Simulation summary

At the r2SCAN+rVV10 level, a C atom (bonded to 3 H and In, and to Zr of the surface) of intact adsorbed InMe3 on clean (-111)-oriented monoclinic ZrO2 surface (at a coverage of 0.75/nm²) shows a shortest bond length C-H of 1.09 Å, a longest bond length C-H of 1.10 Å, a bond length C-In of 2.27 Å, a bond length C-Zr (to the surface) of 2.76 Å and a height above the adsorbate-free surface's top heavy atom of 1.8 Å.

According to r2SCAN+rVV10, a C atom (in C2H6N; bonded to 3 H and N; one of 2 alike) of the adsorbed product of the step Sn(NMe2)4 → Sn(NMe2)3* + NMe2* on clean (-111)-oriented monoclinic HfO2 surface (at a coverage of 0.76/nm²) (remark: the product may have lower forms) has a shortest bond length C-H of 1.09 Å, a longest bond length C-H of 1.10 Å, a bond length C-N of 1.45 Å and a height above the adsorbate-free surface's top heavy atom of 2.1 Å.

At the r2SCAN+rVV10 level, a C atom (bonded to 3 H and N; C-N 1.48 Å; one of 2 alike) of intact adsorbed AlH3(NMe3) on Ir(111) slab with a p(2×2) array of O adatoms in threefold fcc positions (¼ monolayer) (at a coverage of 0.98/nm²) (remark: at best metastable, as a reacted form is lower) shows a shortest bond length C-H of 1.09 Å, a longest bond length C-H of 1.10 Å and a height above the adsorbate-free surface's top heavy atom of 2.8 Å.

At the r2SCAN+rVV10 level, a C atom (in a molecule with no bond to the surface; bonded to 3 H and C; one of 2 alike) of intact adsorbed Ru(EtCp)2 on bare MgO(100) (coverage 0.71 per nm²) shows a shortest bond length C-H of 1.09 Å, a longest bond length C-H of 1.10 Å, a bond length C-C of 1.52 Å and a height above the adsorbate-free surface's top heavy atom of 3.1 Å.